Calculated properties

At the r²SCAN+rVV10 level, Hf$_{0.5}$Zr$_{0.5}$O$_{2}$ in the antipolar orthorhombic phase, space group Pbca (No. 61) (coherent with the (011) plane of the polar phase at 0% biaxial strain, in its own most stable orientation, one SQS supercell (Hf$_{16}$Zr$_{16}$O$_{64}$)) shows an average effective coordination number of Hf of 6.9, an average bond length of Hf of 2.138 angstrom, an average effective coordination number of Zr of 6.8, an average bond length of Zr of 2.150 angstrom, an average effective coordination number of O of 3.5 and an average bond length of O of 2.141 angstrom.